Simulation summary

rVV10 gives P substituting for Se in TeOSe (P21/m) (1 in 8) an energy of substitution of 1.36 eV. DFT-PBEsol predicts that substitutional Fe on the Ga site (Fe(Ga)) in 3R-AgGaO2 (1 out of 13) has an energy of substitution of 2.16 eV. hybrid DFT (HSE06) gives substitutional Si on the P site (Si(P)) (4-fold site) in Sr3Ag2Zn2P4 (P-3m1) (1 out of 16) an energy of substitution of 1.79 eV. PET-OMat-S (machine-learned potential) gives Bi substituting for Sn in ScPt9Sn2 (P4/mmm) (1 in 4) an energy of substitution of 1.54 eV. PET-OMat-S (machine-learned potential) gives substitutional Sb on the As site (Sb(As)) in Ca2ZnNAs (P4/mmm) (1 out of 6) an energy of substitution of 0.38 eV. SOGGA predicts that substitutional Ti on the Al site (Ti(Al)) in A15 V3Al (1 out of 8) (remark: doubtful: it includes the strain energy of another functional's geometry) has an energy of substitution of 0.51 eV. PET-OMat-S (machine-learned potential) predicts that Zn substituting for Al in Y3AlC (Pm-3m) (1 in 8) has an energy of substitution of 0.84 eV. r2SCAN+D3(BJ) predicts that As substituting for N (next to 3 Nb and 3 V) in Nb3V2N5 (P-6m2) (1 in 20) has an energy of substitution of 4.84 eV.